Relaxed structures from a DFT study of the reaction Ge-Se + H2O → Ge-OH + H-Se of one molecule with one Ge-Se bond in amorphous GeSe2

They can include metastable forms, forms that only their symmetry keeps from distorting, and reference structures, such as a clean host or a free molecule. Many lattices were held, and may come from another functional. Learned potentials proposed many of the starting structures, and made any amorphous part.

A cell of the film with the gas or its products, at a minimum along the reaction's path (34 Ge, 2 H, 1 O and 68 Se atoms), relaxed in r2SCAN+rVV10:
105
Lattice="14.4688 0.1733 -0.3084 0.1747 14.6776 0.3222 -0.3135 0.3205 15.156" pbc="T T T"
Ge 10.266 3.76 0.03
Ge 1.553 3.365 0.321
Se 0.778 5.629 0.456
Se 6.388 12.584 0.534
Se 4.174 7.662 0.586
Se 11.624 9.159 0.604
Ge 2.496 9.32 0.624
Se 12.281 4.775 0.848
Ge 4.857 14.485 0.916
Ge -0.014 0.839 1.127
Ge 6.904 3.016 1.228
Se 10.408 13.094 1.485
Se 8.24 10.012 1.551
Se 0.418 13.135 1.591
Se 12.318 1.516 1.765
Se 9.184 2.889 1.943
Se 6.16 5.199 1.971
Se 5.701 1.263 2.227
Se 1.595 2.108 2.341
Ge 10.2 8.813 2.489
Se 1.429 9.638 2.722
Ge 5.679 12.077 2.718
Se 9.472 6.612 2.828
Se 3.775 13.425 2.87
Ge 11.634 5.628 2.963
Se 5.315 9.727 3.042
Ge 9.162 11.793 3.019
Ge 11.697 14.247 3.133
Se 13.37 7.226 3.207
Ge 3.264 9.756 4.207
Ge 6.216 4.747 4.31
Se 10.449 10.254 4.348
Se 7.396 12.7 4.283
Se 9.919 0.326 4.364
Se 13.119 13.079 4.619
Se 7.314 2.684 4.781
Se 11.617 4.054 4.751
Se 4.014 4.172 5.096
Ge 13.339 7.7 5.55
Se 2.693 11.694 5.454
Se 3.488 7.862 5.59
Se 14.358 9.839 5.568
Se 7.179 6.492 5.739
Se 4.549 0.183 5.943
Ge 5.291 2.417 6.036
Ge 11.556 13.958 6.231
Se 11.13 7.746 6.4
Ge 10.75 5.425 6.515
H 8.193 1.31 6.616
Ge 1.609 8.395 6.95
O 8.673 0.576 7.036
Se 10.314 12.096 7.146
Se 8.443 5.201 7.186
Se 12.477 0.767 7.309
Se 0.387 6.387 7.324
Ge 10.495 2.189 7.836
Ge 3.197 11.464 7.758
Se 5.574 11.716 7.93
Ge 3.317 0.298 7.993
Se 2.18 2.392 8.011
H 8.289 14.931 8.097
Se 6.04 2.864 8.236
Se 12.085 4.407 8.267
Se 1.797 13.315 8.319
Se 2.342 9.552 8.899
Se 3.849 5.935 8.981
Ge 3.952 3.561 9.11
Se 12.897 9.402 9.058
Ge 9.82 12.442 9.434
Se 8.911 10.311 9.914
Ge 5.965 12.851 9.983
Se 10.75 1.414 10.196
Se 9.908 7.074 10.21
Se 8.097 13.984 10.155
Ge 11.244 5.138 10.479
Se 4.512 14.652 10.457
Se 11.813 13.076 10.566
Ge 11.991 8.049 10.791
Ge 12.931 11.017 10.783
Se 7.799 3.839 10.883
Ge 3.837 5.675 11.365
Ge 10.022 3.216 11.464
Se 3.789 3.302 11.458
Se 13.175 6.105 11.462
Se 0.656 11.636 11.533
Se 5.678 11.474 11.892
Ge 7.951 10.875 12.021
Se 2.139 7.05 12.251
Se 11.924 9.699 12.491
Se 5.657 6.566 12.649
Ge 7.232 4.824 12.957
Se 8.056 8.924 13.355
Se 9.261 12.33 13.424
Se 10.527 2.377 13.626
Ge 0.601 11.407 13.877
Se 3.235 0.77 13.963
Se 6.516 2.88 14.067
Se 9.021 5.928 14.059
Se -0.202 2.288 14.199
Ge 2.539 6.391 14.54
Se 0.227 9.12 14.522
Se 13.38 13.034 14.509
Se 3.389 4.167 14.603
Ge 9.372 10.354 14.697
Se 2.781 11.699 14.725

A cell of the film after the reaction (34 Ge, 2 H, 1 O and 68 Se atoms), relaxed in r2SCAN+rVV10:
105
Lattice="14.4688 0.1733 -0.3084 0.1747 14.6776 0.3222 -0.3135 0.3205 15.156" pbc="T T T"
Ge 10.299 3.639 0.044
Ge 1.582 3.07 0.463
Se 11.552 8.922 0.626
Se 6.381 12.505 0.62
Ge 2.456 9.107 0.695
Se 12.338 4.641 0.8
Se 0.938 5.343 0.812
Se 4.174 7.484 0.757
Ge 14.387 0.763 0.909
Ge 4.874 14.403 1.031
Ge 6.953 2.837 1.15
Se 6.179 5.053 1.634
Se 8.185 9.79 1.614
Se 0.317 12.886 1.646
Se 10.278 12.97 1.628
Se 12.223 1.342 1.766
Se 9.203 2.787 1.959
Se 5.768 1.186 2.304
Se 1.565 1.772 2.464
Ge 10.156 8.566 2.529
Se 1.338 9.505 2.752
Ge 5.631 11.999 2.792
Ge 11.716 5.434 2.942
Se 9.518 6.332 2.895
Se 5.202 9.679 3.047
Se 3.76 13.389 2.958
Ge 9.102 11.553 3.113
Se 13.377 7.093 3.248
Ge 11.563 14.15 3.251
Ge 6.032 4.792 3.987
Ge 3.162 9.69 4.237
Se 10.424 10.004 4.392
Se 7.372 12.478 4.401
Se 9.938 0.251 4.643
Se 13.133 12.958 4.554
Se 11.79 3.781 4.676
Se 6.671 6.966 4.705
Se 7.415 2.975 4.782
Se 3.965 4.058 4.928
Se 2.572 11.624 5.471
Ge 13.304 7.534 5.597
Se 3.348 7.784 5.609
Se 14.194 9.726 5.615
Se 4.812 0.21 5.941
Ge 5.404 2.509 6.006
H 8.776 4.21 6.284
Ge 11.716 13.776 6.303
Ge 10.965 5.052 6.503
Se 11.104 7.393 6.473
O 9.252 4.812 6.898
Se 6.388 6.836 7.009
Ge 1.515 8.37 6.988
H 7.689 6.162 7.249
Se 10.644 11.799 7.156
Se 12.679 0.498 7.438
Se 0.385 6.303 7.391
Ge 3.193 11.431 7.749
Se 5.575 11.611 7.834
Ge 3.479 0.306 7.92
Se 2.291 2.373 7.907
Ge 10.652 1.824 8.002
Se 6.106 3.061 8.185
Se 12.165 3.976 8.305
Se 1.921 13.356 8.332
Se 2.254 9.569 8.913
Se 12.871 9.226 9.046
Ge 3.986 3.554 9.1
Se 3.687 5.912 9.177
Ge 9.889 12.269 9.353
Se 8.244 13.972 9.663
Ge 6.123 12.852 9.799
Se 8.923 10.181 9.906
Se 9.925 6.803 10.133
Se 4.738 14.683 10.344
Se 10.985 1.201 10.377
Ge 11.286 4.898 10.467
Ge 11.985 7.827 10.741
Se 11.79 12.856 10.655
Ge 12.903 10.79 10.818
Se 7.872 3.614 10.866
Se 3.816 3.096 11.422
Se 13.225 5.907 11.378
Ge 10.084 3.009 11.517
Ge 3.76 5.465 11.523
Se 0.64 11.356 11.587
Se 5.831 11.636 11.82
Ge 8.022 10.808 12.016
Se 2.09 6.793 12.509
Se 11.885 9.424 12.487
Se 5.647 6.293 12.75
Ge 7.256 4.568 12.944
Se 7.958 8.831 13.328
Se 9.372 12.151 13.502
Se 10.561 2.216 13.691
Ge 0.558 11.16 13.932
Se 6.6 2.586 14.024
Se 9.009 5.756 14.03
Se 3.267 0.708 14.067
Se -0.225 2.071 14.315
Se 13.334 12.806 14.522
Se 0.192 8.875 14.593
Se 3.388 3.801 14.651
Ge 9.309 10.157 14.74
Ge 2.627 6.089 14.762
Se 2.74 11.473 14.772

A cell of the film after the gas was taken out (34 Ge and 68 Se atoms), relaxed in r2SCAN+rVV10:
102
Lattice="14.4688 0.1733 -0.3084 0.1747 14.6776 0.3222 -0.3135 0.3205 15.156" pbc="T T T"
Ge 10.225 3.719 0.036
Ge 1.551 3.246 0.359
Se 6.377 12.51 0.543
Se 0.829 5.52 0.566
Se 4.19 7.579 0.569
Se 11.614 9.085 0.583
Ge 2.505 9.232 0.614
Se 12.243 4.76 0.799
Ge 14.402 0.929 0.863
Ge 4.84 14.408 0.934
Ge 6.877 2.923 1.204
Se 8.241 9.978 1.542
Se 10.359 13.118 1.544
Se 0.299 13.039 1.597
Se 12.275 1.51 1.808
Se 6.132 5.111 1.897
Se 9.151 2.855 1.954
Se 5.705 1.175 2.24
Se 1.593 1.971 2.37
Ge 10.194 8.76 2.47
Se 1.439 9.539 2.712
Ge 5.675 12.006 2.733
Se 9.436 6.569 2.806
Ge 11.596 5.587 2.917
Se 3.757 13.334 2.872
Ge 9.155 11.736 3.038
Se 5.323 9.658 3.066
Se 13.33 7.179 3.184
Ge 11.637 14.258 3.199
Ge 6.181 4.639 4.229
Ge 3.258 9.687 4.211
Se 10.46 10.19 4.336
Se 7.393 12.632 4.306
Se 13.193 13.083 4.544
Se 9.944 0.288 4.558
Se 11.558 4.004 4.697
Se 7.359 2.65 4.788
Se 3.995 4.038 5.012
Se 2.647 11.619 5.45
Ge 13.327 7.623 5.53
Se 14.337 9.764 5.543
Se 7.074 6.465 5.593
Se 3.49 7.809 5.616
Ge 5.322 2.34 5.996
Se 4.716 14.794 6.2
Ge 11.728 13.888 6.263
Ge 10.626 5.367 6.425
Se 11.136 7.661 6.425
Ge 1.588 8.331 6.941
Se 8.333 5.267 7.119
Se 10.677 11.908 7.129
Se 0.382 6.305 7.285
Se 12.582 0.697 7.397
Ge 3.179 11.398 7.751
Ge 3.315 0.257 7.918
Se 2.157 2.337 7.941
Se 5.561 11.586 7.872
Ge 10.468 1.889 7.98
Se 6.022 2.851 8.191
Se 11.789 4.178 8.208
Se 1.807 13.26 8.33
Se 2.281 9.503 8.895
Se 3.782 5.879 8.981
Se 12.871 9.336 9.018
Ge 3.921 3.502 9.054
Ge 9.887 12.396 9.31
Se 8.195 14.065 9.587
Ge 6.091 12.899 9.784
Se 8.939 10.301 9.868
Se 9.854 7.018 10.192
Se 10.995 1.36 10.344
Se 4.603 14.642 10.331
Ge 11.138 5.053 10.464
Se 11.792 12.99 10.609
Ge 11.972 7.956 10.724
Ge 12.916 10.923 10.774
Se 7.788 3.617 10.871
Se 13.165 5.98 11.27
Se 3.755 3.197 11.401
Ge 3.785 5.569 11.358
Ge 10.025 3.112 11.517
Se 0.651 11.512 11.524
Se 5.856 11.728 11.836
Ge 8.054 10.921 11.985
Se 2.093 6.923 12.287
Se 11.929 9.561 12.464
Se 5.64 6.425 12.614
Ge 7.198 4.669 12.915
Se 8.022 8.95 13.303
Se 9.416 12.289 13.432
Se 10.512 2.306 13.685
Ge 0.596 11.318 13.871
Se 3.214 0.707 13.986
Se 8.956 5.839 14.002
Se 6.508 2.735 14.054
Se -0.245 2.201 14.246
Se 13.376 12.986 14.434
Se 0.223 9.034 14.531
Se 3.366 4.022 14.58
Ge 2.55 6.268 14.569
Ge 9.376 10.308 14.684
Se 2.774 11.618 14.719

A cell of the film with the gas or its products, at a minimum along the reaction's path (34 Ge, 2 H, 1 O and 68 Se atoms), relaxed in r2SCAN+rVV10:
105
Lattice="14.4688 0.1733 -0.3084 0.1747 14.6776 0.3222 -0.3135 0.3205 15.156" pbc="T T T"
Ge 10.191 3.637 0.155
Ge 1.426 3.267 0.358
Se 0.635 5.533 0.416
Se 6.365 12.687 0.648
Se 4.019 7.525 0.726
Se 11.623 9.102 0.688
Ge 2.381 9.238 0.737
Ge 14.31 0.945 0.91
Se 12.209 4.679 0.923
Ge 4.754 14.499 1.058
Ge 6.815 2.962 1.321
Se 8.196 9.912 1.557
Se 0.218 13.054 1.65
Se 10.307 13.076 1.601
Se 12.194 1.478 1.905
Se 6.106 5.158 2.024
Se 9.083 2.8 2.064
Se 5.583 1.27 2.376
Se 1.46 2.051 2.405
Ge 10.154 8.743 2.529
Se 1.32 9.532 2.829
Ge 5.616 12.065 2.793
Se 9.426 6.545 2.878
Ge 11.576 5.548 3.03
Se 5.214 9.707 3.017
Se 3.69 13.38 2.974
Ge 9.092 11.679 3.073
Se 13.344 7.105 3.273
Ge 11.588 14.196 3.265
Ge 3.199 9.702 4.257
Ge 6.177 4.674 4.359
Se 10.39 10.162 4.405
Se 7.351 12.579 4.378
Se 9.913 0.238 4.638
Se 13.183 13.064 4.601
Se 11.501 3.968 4.811
Se 7.37 2.684 4.891
Se 4.01 4.066 5.189
Se 2.605 11.622 5.514
Ge 13.331 7.585 5.611
Se 3.487 7.821 5.647
Se 14.323 9.738 5.635
Se 7.089 6.498 5.712
Ge 5.35 2.344 6.116
Ge 11.736 13.882 6.329
Se 4.763 14.794 6.294
Ge 10.614 5.35 6.548
Se 11.139 7.641 6.504
Ge 1.597 8.316 7.007
Se 8.317 5.284 7.25
Se 10.751 11.879 7.199
Se 12.586 0.708 7.45
Se 0.406 6.283 7.362
Ge 3.203 11.384 7.796
Se 5.58 11.589 7.842
Ge 3.372 0.223 8.022
Ge 10.473 1.888 8.063
Se 2.203 2.301 8.057
Se 6.058 2.792 8.323
Se 11.805 4.162 8.315
Se 1.843 13.247 8.401
Se 3.849 5.862 9.042
Se 2.321 9.485 8.951
Se 12.95 9.291 9.086
Ge 3.96 3.484 9.159
Ge 9.932 12.37 9.366
Se 8.221 14.013 9.648
Ge 6.14 12.8 9.821
Se 9 10.261 9.867
Se 9.9 6.997 10.267
Se 10.973 1.335 10.432
Se 4.661 14.548 10.423
Ge 11.168 5.03 10.58
Se 11.837 12.976 10.66
Ge 12.016 7.944 10.803
Ge 12.975 10.916 10.807
Se 7.79 3.639 10.98
Ge 3.822 5.593 11.423
Se 13.193 5.964 11.383
Se 3.753 3.222 11.506
Ge 10.021 3.091 11.619
Se 0.704 11.526 11.586
Se 5.862 11.511 11.79
Ge 8.089 10.788 12.002
Se 2.131 6.993 12.298
Se 11.956 9.593 12.502
Se 5.663 6.454 12.696
Ge 7.183 4.668 13.03
Se 8.356 8.773 13.221
Se 9.327 12.24 13.481
Se 10.44 2.232 13.784
Ge 0.549 11.336 13.925
Se 14.124 2.35 13.96
Se 3.116 0.745 14.098
Se 8.952 5.782 14.148
Se 6.417 2.763 14.172
H 5.256 9.281 14.429
O 5.756 10.112 14.357
Se 13.311 12.992 14.481
Ge 2.433 6.279 14.58
Se 0.16 9.053 14.572
H 5.128 10.811 14.604
Se 3.275 4.049 14.659
Ge 9.383 10.252 14.728
Se 2.667 11.659 14.912

A cell of the film with the gas or its products, at a minimum along the reaction's path (34 Ge, 2 H, 1 O and 68 Se atoms), relaxed in r2SCAN+rVV10:
105
Lattice="14.4688 0.1733 -0.3084 0.1747 14.6776 0.3222 -0.3135 0.3205 15.156" pbc="T T T"
Ge 10.214 3.759 0.151
Ge 1.573 3.229 0.477
Se 4.204 7.589 0.597
Se 0.847 5.504 0.686
Se 11.612 8.97 0.703
Ge 2.496 9.22 0.697
Se 6.422 12.48 0.66
Se 12.238 4.776 0.916
Ge 14.427 0.917 0.98
Ge 4.873 14.379 1.034
Ge 6.881 2.918 1.323
Se 8.275 9.953 1.685
Se 0.372 13.036 1.728
Se 10.383 13.117 1.688
Se 12.286 1.496 1.894
Se 6.106 5.093 2.028
Se 9.156 2.874 2.072
Se 5.726 1.146 2.345
Se 1.613 1.961 2.491
Ge 10.213 8.72 2.617
Se 1.453 9.544 2.803
Ge 5.705 11.966 2.846
Se 9.437 6.539 2.982
Se 3.785 13.291 2.966
Ge 11.605 5.565 3.05
Se 5.343 9.62 3.179
Ge 9.19 11.717 3.175
Se 13.334 7.161 3.314
Ge 11.672 14.258 3.332
Ge 3.272 9.654 4.316
Ge 6.162 4.604 4.356
Se 7.413 12.595 4.434
Se 10.518 10.18 4.457
Se 9.996 0.292 4.706
Se 13.27 13.119 4.659
Se 11.585 3.979 4.822
Se 7.346 2.607 4.888
Se 3.977 3.982 5.125
Se 14.333 9.758 5.648
Se 2.688 11.574 5.587
Se 7.039 6.416 5.747
Ge 13.315 7.618 5.656
Se 3.439 7.739 5.675
Ge 5.31 2.281 6.092
Se 4.655 14.749 6.285
Ge 11.813 13.911 6.386
Ge 10.629 5.348 6.535
Se 11.121 7.648 6.544
Ge 1.577 8.316 7.045
Se 8.336 5.202 7.227
Se 10.85 11.885 7.24
Se 0.359 6.301 7.418
Se 12.666 0.712 7.533
Ge 3.191 11.348 7.904
Ge 3.247 0.232 7.995
Se 2.12 2.328 8.044
Se 5.569 11.486 8.132
Ge 10.546 1.866 8.161
Se 6.018 2.814 8.277
Se 11.793 4.191 8.331
Se 1.776 13.202 8.437
Se 2.34 9.412 9.005
Ge 3.917 3.464 9.147
Se 3.784 5.84 9.072
Se 12.827 9.397 9.113
Ge 9.862 12.453 9.318
Se 8.197 14.162 9.26
Ge 6.145 13.02 9.854
Se 8.89 10.397 9.984
Se 9.831 7.058 10.282
Se 4.57 14.682 10.386
Se 11.144 1.423 10.519
Ge 11.116 5.095 10.57
Se 11.682 13.045 10.738
Ge 11.955 7.993 10.808
Ge 12.836 10.982 10.878
Se 7.808 3.561 10.987
Ge 3.818 5.532 11.446
Se 13.15 6.021 11.357
Se 3.807 3.161 11.497
Ge 10.059 3.14 11.643
Se 0.579 11.563 11.626
O 4.129 9.475 11.885
Ge 8.161 11.074 12.143
Se 6.134 12.251 12.094
H 3.403 8.908 12.197
Se 2.037 6.785 12.375
H 4.192 10.186 12.541
Se 11.904 9.574 12.566
Se 5.67 6.428 12.671
Ge 7.197 4.653 13.011
Se 7.958 9.061 13.387
Se 9.635 12.267 13.633
Se 10.531 2.348 13.816
Ge 0.567 11.314 13.967
Se 3.252 0.67 14.081
Se 8.932 5.864 14.098
Se 6.527 2.725 14.174
Se -0.214 2.183 14.359
Se 0.222 9.018 14.606
Se 13.358 12.934 14.631
Se 3.391 4 14.697
Ge 2.557 6.236 14.672
Ge 9.401 10.263 14.822
Se 2.762 11.609 14.794

A cell of the film with the gas or its products, at a minimum along the reaction's path (34 Ge, 2 H, 1 O and 68 Se atoms), relaxed in r2SCAN+rVV10:
105
Lattice="14.4688 0.1733 -0.3084 0.1747 14.6776 0.3222 -0.3135 0.3205 15.156" pbc="T T T"
Ge 10.179 3.647 0.113
Se 4.326 7.794 0.18
Se 6.581 13.434 0.199
Ge 1.423 3.526 0.32
Ge 4.477 0.141 0.55
Se 0.796 5.84 0.481
Ge 2.648 9.421 0.502
Se 11.725 8.975 0.57
H 5.684 10.596 0.577
Ge 14.251 1.187 0.822
Se 12.2 4.689 0.922
Ge 6.738 3.134 1.301
Se 8.334 9.844 1.424
O 5.347 10.679 1.486
Se 10.395 13.058 1.464
Se 0.197 13.288 1.458
Se 12.178 1.56 1.985
Se 9.016 2.857 2.013
Se 6.063 5.31 2.09
Ge 5.779 12.354 2.094
Se 5.405 1.485 2.305
Se 1.399 2.27 2.342
Ge 10.28 8.678 2.446
H 5.702 9.352 2.585
Se 1.776 9.46 2.69
Se 3.79 13.382 2.683
Se 9.376 6.551 2.8
Ge 9.163 11.641 2.898
Ge 11.499 5.506 3.033
Ge 11.615 14.184 3.184
Se 13.248 7.088 3.333
Se 5.691 8.578 3.86
Se 7.203 12.307 4.007
Ge 3.467 9.141 4.326
Se 10.467 10.175 4.277
Ge 6.188 4.67 4.394
Se 13.161 13.036 4.562
Se 7.404 2.658 4.831
Se 11.42 3.93 4.817
Se 10.005 14.792 4.825
Se 4.035 3.953 5.191
Se 2.93 11.222 5.354
Se 3.021 7.263 5.647
Se 14.237 9.706 5.611
Ge 13.142 7.603 5.667
Se 7.131 6.398 5.841
Ge 5.413 2.242 6.072
Ge 11.644 13.821 6.248
Se 4.861 14.681 6.237
Se 10.907 7.617 6.45
Ge 10.564 5.289 6.595
Ge 1.407 8.216 7.063
Se 10.607 11.84 7.125
Se 8.31 5.085 7.346
Se 12.501 0.651 7.361
Se 0.067 6.297 7.556
Ge 3.284 11.229 7.681
Se 5.652 11.467 7.895
Se 2.186 2.175 7.959
Ge 10.432 1.847 8.079
Se 1.864 13.102 8.111
Ge 3.534 14.782 8.214
Se 6.046 2.648 8.312
Se 11.819 4.107 8.322
Se 3.806 5.752 8.894
Se 2.373 9.38 8.901
Se 12.923 9.244 9.047
Ge 3.929 3.379 9.074
Ge 9.873 12.314 9.324
Se 8.182 13.961 9.703
Se 8.985 10.19 9.849
Ge 6.091 12.761 9.835
Se 9.917 6.942 10.273
Se 11.023 1.283 10.426
Se 4.523 14.435 10.363
Ge 11.183 4.972 10.588
Se 11.799 12.934 10.571
Ge 12.947 10.886 10.743
Ge 12.04 7.884 10.782
Se 7.822 3.511 10.948
Ge 3.802 5.544 11.277
Se 3.722 3.176 11.428
Se 13.213 5.907 11.38
Se 0.668 11.556 11.42
Ge 10.052 3.021 11.625
Se 5.863 11.506 11.839
Ge 8.086 10.783 11.964
Se 2.109 6.973 12.11
Se 5.682 6.444 12.483
Se 12.009 9.538 12.477
Ge 7.193 4.671 12.921
Se 8.12 8.8 13.256
Se 9.43 12.17 13.408
Se 10.409 2.172 13.806
Ge 0.623 11.509 13.773
Se 13.966 2.746 13.946
Se 8.995 5.772 14.017
Se 2.774 1.012 14.068
Se 6.391 2.852 14.162
Se 13.411 13.238 14.224
Ge 2.522 6.46 14.434
Se 0.29 9.265 14.537
Se 3.264 4.196 14.553
Ge 9.495 10.158 14.617
Se 2.765 11.868 14.663

A cell of the film after the reaction (34 Ge, 2 H, 1 O and 68 Se atoms), relaxed in r2SCAN+rVV10:
105
Lattice="14.4688 0.1733 -0.3084 0.1747 14.6776 0.3222 -0.3135 0.3205 15.156" pbc="T T T"
Ge 10.25 3.66 0.088
Se 4.464 7.842 0.092
Se 6.488 13.32 0.202
Ge 1.499 3.541 0.33
Ge 2.787 9.467 0.423
Ge 4.503 0.146 0.552
Se 0.938 5.865 0.564
Se 11.697 9.027 0.561
Ge 14.289 1.204 0.794
Se 12.254 4.725 0.902
Ge 6.813 3.098 1.269
Se 8.265 9.901 1.336
Se 10.338 13.106 1.433
Se 0.204 13.301 1.397
O 5.17 10.633 1.607
Se 12.22 1.573 1.975
Se 9.086 2.87 1.99
Se 6.108 5.272 2.049
Ge 5.651 12.286 2.112
H 5.53 9.936 2.197
Se 5.484 1.467 2.296
Se 1.452 2.25 2.333
Ge 10.185 8.724 2.384
Se 1.855 9.344 2.596
Se 9.368 6.563 2.745
Se 3.734 13.468 2.684
Ge 9.097 11.673 2.852
Ge 11.517 5.564 2.99
Ge 11.602 14.199 3.143
Se 13.258 7.15 3.295
Se 5.76 8.377 3.695
Se 7.144 12.296 4.002
Se 10.374 10.186 4.235
Ge 3.495 9.048 4.264
Ge 6.228 4.663 4.364
Se 13.133 13.011 4.509
H 6.27 9.302 4.728
Se 7.481 2.68 4.815
Se 11.443 3.99 4.778
Se 10.005 14.805 4.798
Se 4.086 3.914 5.158
Se 3.16 11.17 5.249
Se 3.027 7.213 5.628
Ge 13.149 7.642 5.626
Se 14.27 9.736 5.574
Se 7.123 6.4 5.833
Ge 5.497 2.237 6.055
Ge 11.644 13.819 6.209
Se 5.003 14.661 6.22
Se 10.92 7.657 6.42
Ge 10.588 5.324 6.571
Ge 1.416 8.221 7.018
Se 10.602 11.845 7.092
Se 12.525 0.637 7.32
Se 8.347 5.103 7.337
Se 0.061 6.322 7.52
Ge 3.379 11.194 7.606
Se 2.242 2.142 7.887
Se 5.731 11.459 7.864
Se 1.941 13.069 7.94
Ge 10.475 1.85 8.071
Ge 3.6 14.755 8.143
Se 6.089 2.647 8.306
Se 11.859 4.124 8.282
Se 2.435 9.371 8.833
Se 3.805 5.728 8.878
Ge 3.957 3.356 9.041
Se 12.963 9.266 9.023
Ge 9.896 12.307 9.303
Se 8.207 13.952 9.709
Se 9.007 10.18 9.809
Ge 6.121 12.743 9.824
Se 9.97 6.951 10.252
Se 4.519 14.395 10.318
Se 11.117 1.298 10.404
Se 11.821 12.935 10.544
Ge 11.245 4.985 10.555
Ge 12.988 10.901 10.726
Ge 12.09 7.903 10.759
Se 7.898 3.48 10.925
Ge 3.826 5.509 11.265
Se 13.277 5.927 11.337
Se 3.747 3.138 11.393
Se 0.71 11.577 11.373
Ge 10.136 3.03 11.604
Se 5.859 11.465 11.802
Ge 8.09 10.766 11.92
Se 2.162 6.952 12.13
Se 5.731 6.4 12.444
Se 12.067 9.548 12.463
Ge 7.25 4.637 12.892
Se 8.171 8.785 13.208
Se 9.417 12.191 13.336
Ge 0.695 11.536 13.73
Se 10.496 2.185 13.787
Se 14.002 2.813 13.95
Se 9.035 5.766 13.989
Se 2.828 1.074 14.059
Se 6.462 2.811 14.135
Se 13.468 13.266 14.138
Se 3.333 4.174 14.534
Ge 2.636 6.462 14.458
Se 0.389 9.295 14.508
Ge 9.486 10.197 14.569
Se 2.858 11.906 14.577

A cell of the film after the reaction (34 Ge, 2 H, 1 O and 68 Se atoms), relaxed in r2SCAN+rVV10:
105
Lattice="14.4688 0.1733 -0.3084 0.1747 14.6776 0.3222 -0.3135 0.3205 15.156" pbc="T T T"
Ge 10.135 3.811 -0.014
Ge 1.548 3.164 0.344
Se 0.775 5.428 0.285
Se 11.574 9.094 0.612
Ge 2.503 9.125 0.693
Se 6.396 12.432 0.71
Se 12.169 4.799 0.809
Se 4.152 7.432 0.782
Ge 14.418 0.854 0.93
Ge 4.899 14.31 1.162
Ge 6.914 2.659 1.352
Se 10.264 13.173 1.621
Se 8.229 9.952 1.657
Se 0.328 12.967 1.732
Se 12.264 1.482 1.766
Se 6.145 4.922 1.869
Se 9.205 2.923 1.996
Se 1.569 1.977 2.412
Se 5.709 1.034 2.519
Ge 10.211 8.763 2.537
Se 1.402 9.517 2.764
Ge 11.564 5.596 2.948
Se 9.409 6.588 2.861
Ge 5.661 11.896 2.887
Se 3.704 13.2 2.961
Ge 9.137 11.733 3.121
Se 13.295 7.194 3.203
Se 5.285 9.565 3.211
Ge 11.597 14.294 3.25
Ge 6.15 4.607 4.218
Ge 3.19 9.649 4.304
Se 10.532 10.227 4.368
Se 7.374 12.516 4.469
Se 9.92 0.363 4.605
Se 13.141 13.119 4.611
Se 11.558 4.026 4.74
Se 7.328 2.64 4.872
Se 3.944 4.03 4.974
Ge 13.25 7.651 5.549
Se 2.598 11.602 5.53
Se 7.018 6.445 5.6
Se 14.264 9.794 5.585
Se 3.404 7.798 5.731
Ge 5.261 2.376 6.038
Ge 11.671 13.929 6.324
Se 4.62 14.837 6.288
Ge 10.588 5.389 6.449
Se 11.052 7.691 6.424
Ge 1.486 8.356 7.018
Se 8.287 5.258 7.125
Se 10.565 11.967 7.183
Se 0.263 6.338 7.346
Se 12.537 0.713 7.471
Ge 3.127 11.407 7.837
Ge 3.251 0.292 8.021
Ge 10.43 1.94 8.013
Se 5.507 11.607 7.972
Se 2.044 2.336 8.151
Se 5.937 2.989 8.208
Se 11.767 4.218 8.238
Se 1.766 13.271 8.43
Se 3.42 5.945 8.808
Se 2.186 9.528 8.977
Ge 3.832 3.626 9.052
Se 12.824 9.398 9.068
Ge 9.821 12.432 9.387
Se 8.137 14.106 9.682
Ge 6.034 12.945 9.874
Se 8.857 10.343 9.951
Se 9.834 7.082 10.128
Se 10.898 1.409 10.386
Se 4.584 14.726 10.404
Ge 11.082 5.097 10.469
Se 11.732 13.024 10.679
Ge 11.938 7.996 10.76
Ge 12.861 10.962 10.846
Se 6.25 7 11.02
Se 7.675 3.504 11.103
Ge 4.072 5.933 11.131
Se 13.093 6.012 11.338
Se 4.037 3.558 11.404
Ge 9.967 3.181 11.57
Se 0.597 11.542 11.62
Se 5.774 11.785 11.924
Ge 7.962 10.956 12.072
Se 2.447 7.137 12.357
Ge 7.233 5.417 12.469
Se 11.886 9.575 12.524
Se 7.87 8.989 13.395
O 5.814 5.215 13.538
Se 9.343 12.297 13.525
Se 10.593 2.414 13.713
H 5.894 4.318 13.937
Se 9.095 6.025 13.868
Ge 0.595 11.245 13.959
Se 3.49 0.73 14.099
H 5.326 1.713 14.153
Se -0.144 1.998 14.256
Se 6.802 2.285 14.288
Se 3.386 3.92 14.635
Ge 2.643 6.185 14.564
Se 0.23 8.952 14.576
Se 13.38 12.877 14.595
Ge 9.304 10.298 14.753
Se 2.794 11.502 14.77
